SevenNet-0 (machine-learned potential) run on Mg3CaGe8O20 [Pm] finished: excess enthalpy over a mechanical mixture of Pbam CaGe2O5 and Pbam MgGe2O5 = 4.135 meV atom⁻¹
r²SCAN run on In6As5Sb [P-4m2] finished: a = 4.378 Å, c = 18.52 Å
WC run on Ti2Pt2GaSb (titanium platinum gallium antimonide) [I-42d], (110)-oriented surface, t_film = 6.4 Å (remark: doubtful: it includes the strain energy of another functional's geometry) finished: surface energy γ = 1.90 J/m^2
GGA-PBEsol run on Tl2HSBr, (100)-cut slab, film thickness ~12 Å, plane indexed on the ordered lattice, Cs replacing the outermost Tl atoms finished: EA = 2.21 eV
HSE run on Ta3W2C5 (tantalum tungsten carbide) [Immm] finished: DOS within ~0.2 eV of E_F = 0.304 states/eV per atom
LDA run on Ti3AlO [Cmcm], neutral Al-on-Ti antisite (15-fold site), 30-atom cell, from the pure elements (remark: doubtful: it includes the strain energy of another functional's geometry) finished: E_form = 1.09 eV
GGA-PBEsol run on La4SbTe7 [P-4m2], neutral vacancy on the tellurium sublattice (site 5 of 5), 24-atom host supercell finished: DOS within ~0.4 eV of E_F = 0.329 states/eV per atom
SOGGA11 run on AlTa3C2 MAX phase, scandium dopant on a tantalum site (3-fold site), 1-in-24 replacement (remark: doubtful: it includes the strain energy of another functional's geometry) finished: ΔE_sub = -0.16 eV